Computed values

Q: What does RPBE-D3//r2SCAN+rVV10 give for CoCp(CO)2 adsorbed on bare monoclinic HfO2(-111) (coverage 0.76 per nm², intact) (remark: not checked against measurements)?
A: The adsorption energy (negative if bound) is -0.67 eV.

Q: What does r2SCAN+rVV10//rev-vdW-DF2 give for Cp adsorbed on Hf/N-terminated HfN(100) (remark: the same calculation in rev-vdW-DF2 missed its lab check; the program warned about an electronic state)?
A: The formation energy (against CH4(g) and H2(g)) is 4.45 eV.

Q: What does r2SCAN+rVV10 give for the GaN(10-10) surface bearing one OH per topmost Ga and one H per topmost N plus adsorbed atomic oxygen (1.01/nm² coverage) (remark: a bond of the surface opens)?
A: The shortest bond from adsorbate O to surface Ga is 1.82 Å and the shortest bond from adsorbate O to surface N is 1.43 Å.

Task: estimate the HSE06 on r2SCAN+rVV10 geometries result for layered hexagonal (held flat) GaN with Y on 33.3% of the cation sites (clamped to the wurtzite phase's (0001) plane at -3% biaxial strain, one quasi-random Ga32Y16N48 cell) (remark: this method missed its lab check).
Answer: calculated band gap (counting any defect levels) 2.32 eV

Q: What does r2SCAN+rVV10 give for a surface Mo atom (bonded to 10 Mo, and to Cl and Si of the adsorbate; 0.1 Å above the adsorbate-free surface's top heavy atom) beside the adsorbed product of the step SiCl4 → SiCl3* + Cl* on bare Mo(110) surface (adsorption density 0.89 nm⁻²) (remark: the product may have lower forms)?
A: The shortest bond length Mo-Mo is 2.69 Å, the longest bond length Mo-Mo is 3.20 Å, the bond length Mo-Cl (to the adsorbate) is 2.63 Å and the bond length Mo-Si (to the adsorbate) is 3.04 Å.

Q: What does DFT-LDA give for perovskite SrTiO3 with 2 Sr replaced by La and 2 Ti by Al in a supercell of 8 formula units (one quasi-random cell, stress-free, space group Amm2, pseudocubic axes a ≤ b ≤ c, single domain at 0 K and fixed strain) (remark: the same calculation in r2SCAN+rVV10 missed its lab check; functionals disagree on whether it's polar; omits the quantum motion that keeps real SrTiO3 non-polar)?
A: The permittivity between fields of ±1 MV/cm (along a) is 110, the polarization induced by 1 MV/cm (along a) is 9.69 μC/cm² and the energy density stored at 1 MV/cm (along a) is 3.98 J/cm³.

Q: What does vdW-DF2 give for PO(OMe)3 adsorbed on bare Cu(111) (non-dissociative adsorption, θ = 1.14 nm⁻²)?
A: The shortest bond from adsorbate O to surface Cu is 2.26 Å.

Task: estimate the r2SCAN meta-GGA result for a substitutional Ga impurity at the Mg site in MgO (net charge +1 e).
Answer: distance from Ga to O (the 6 nearest O) 2.03 Å and stretching force constant between Ga and O (the 6 nearest O) 2.5 eV/Å²

Task: estimate the HSE06 hybrid DFT result for an O vacancy near the interface of amorphous Al2O3 on β-Ga2O3(-201) (3.1 Å into the β-Ga2O3 from interface 2, at a site bonded to 3 Ga) (remark: one site in one model; shallow levels aren't counted).
Answer: stable charge with the Fermi level at the VBM of β-Ga2O3 2 e and stable charge with the Fermi level at the CBM of β-Ga2O3 0.00 e

Q: What does HSE06 on r2SCAN geometries give for a-SiOC with 9% C and no H, with a single Ga interstitial (q = 0, ensemble mean over amorphous models, lowest-energy site in each) (remark: not checked against measurements; the glass is a bond-switching model)?
A: The solution energy (against a free Ga atom) is -1.05 eV.

Q: What does RPBE give for SiH3 adsorbed on Ru(0001), with a quarter layer of O in hcp hollows (2×2) (coverage 0.99 per nm², intact) (remark: at best metastable, as a reacted form is lower in r2SCAN+rVV10)?
A: The shortest bond from adsorbate Si to surface Ru is 2.47 Å.

Task: estimate the PBEsol on HSE06 geometries result for a complex of substitutional Al and interstitial Ni in Si (charge state 0, total spin 1/2, point group approx. Cs).
Answer: net spin on all the Al atoms 0.08 electrons, net spin on all the Ni atoms 0.16 electrons and net spin on all the Si atoms 0.76 electrons